compound, symmetry, method, volume per atom [Å3/atom]
Mn6Co5Ga, #65, DFT (r2SCAN), 12.3
AgIn3As2S2, #115, r2SCAN+rVV10, 26.1
SnNb(PO4)2, #12, DFT (r2SCAN), 13.7
TlAgHg2S4, #121, r2SCAN+rVV10, 25.4
Cs3CeAc2Te6, #12, r2SCAN+rVV10, 44.4
La8FeAg2, #12, DFT (r2SCAN), 31.2
RaBr2F8, #82, DFT (r2SCAN), 17.8
Nb3Zn2N, #213, DFT (r2SCAN), 14.2
NiPt2, #14, DFT (r2SCAN), 14.0
C24H32I6N4Pb, #2, r2SCAN+rVV10, 12.0
C30H24N4O2, P1, r2SCAN+rVV10, 9.5
Sr2Ni2In, Cmmm, DFT (r2SCAN), 24.4